Computed values

the aqueous reaction H2O2 + Al(OH)2(OAl(OH)2(H2O))(H2O) → Al(OH)2(OOH)(H2O) + Al(OH)3(H2O), undissociated molecules at 1 mol/L in pure water, no explicit solvent by ωB97M-V/SMD//B3LYP-D4 (remark: checked against only a few measurements) → G(products) − G(reactants) at 25 °C 50.1 kJ/mol, reaction electronic energy 64.4 kJ/mol
polar orthorhombic (Pca21) ZrO2 with Mg on 3.12% of the cation sites and compensating vacancies on 1.56% of the O sites, (001) film, +3% biaxial strain, one Zr31MgO63 SQS, lowest-barrier unconstrained switching path found, 32 f.u. by HSE06 on r2SCAN+rVV10 geometries (remark: not checked against measurements; the path passes a structure below both polar states; its saddle is one of uniform reversal) → transition-state energy for polarization switching, relative to the initial polar state 5.1 meV per formula unit